Calculated properties

1. SnLi<sub>2</sub>Se<sub>3</sub> in Imm2: SevenNet-0 (machine-learned potential) formation energy -0.84 eV per atom
2. magnesium germanide (Mg<sub>2</sub>Ge) in P-62m: HSE06 (remark: doubtful: it includes the strain energy of another functional's geometry) formation energy -0.24 eV per atom [measured: Mg2Ge (Fm-3m): formation enthalpy = -27.53 kcal/mol (298 K)]